DFT results

formula  system  method  remark  result
Cl2 adsorbate on Si(110) with a complete Si–H termination layer  0.80 intact molecules per nm²  r2SCAN+rVV10  at best metastable, as a reacted form is lower in r2SCAN+rVV10  closest-contact distance between adsorbate Cl and surface H atoms not bonded to each other 2.24 Å; largest change in Cl-Cl bond length on adsorption 0.034 Å
adsorbed Si2Cl6 on TMS-capped α-cristobalite SiO2(101), 2.4 O-TMS/nm² and 2.4 OH/nm²  0.61 intact molecules per nm²  r2SCAN+rVV10  distant slab atoms move, so it may depend on the cell's size; one of several forms of this termination  closest-contact distance between adsorbate Cl and surface H atoms not bonded to each other 2.92 Å; largest change in Si-Si bond length on adsorption 0.017 Å; largest adsorption-induced change in Si-Cl bond length 0.004 Å
Si2Cl6 on F- and NH-terminated β-Si3N4(0001) (6.0 and 6.0 per nm², respectively)  0.67 intact molecules per nm²  r2SCAN+rVV10  -  closest-contact distance between adsorbate Cl and surface H atoms not bonded to each other 2.70 Å; largest change in Si-Si bond length on adsorption 0.032 Å; largest adsorption-induced change in Si-Cl bond length 0.012 Å
HCl adsorbed on hydroxylated MgO(111), with 13.1 bridging OH per nm²  coverage 1.09 per nm², intact  r2SCAN+rVV10  at best metastable, as a reacted form is lower in r2SCAN+rVV10  closest-contact distance between adsorbate Cl and surface H atoms not bonded to each other 2.67 Å; largest adsorption-induced change in Cl-H bond length 0.003 Å
Si(nPr)Cl3 adsorbed on amorphous Si2N2O with 1.7 NH2, 3.4 OH and 3.4 NH per nm²  0.85 intact molecules per nm²  r2SCAN+rVV10  one small patch, and a learned potential made the glass; the surface is metastable, as it has a lower form  closest-contact distance between adsorbate Cl and surface H atoms not bonded to each other 2.64 Å; largest adsorption-induced change in Si-Cl bond length 0.011 Å
SiH2Cl2 adsorbate on θ-TaN(0001) with 100% NH occupancy of the next N layer sites  1.12 intact molecules per nm²  r2SCAN+rVV10  an idealized termination  closest-contact distance between adsorbate Cl and surface H atoms not bonded to each other 2.79 Å; largest adsorption-induced change in Si-Cl bond length 0.004 Å; largest adsorption-induced change in Si-H bond length 0.001 Å